Formula, Symmetry, Method, Remark, Mixing energy relative to MnNi5Ga2 and MnNi5Al2 in the I4/mmm structure [meV/atom]
Mn2Ni10Al3Ga, Amm2, r2SCAN, doubtful: it includes the strain energy of another functional's geometry, -0.911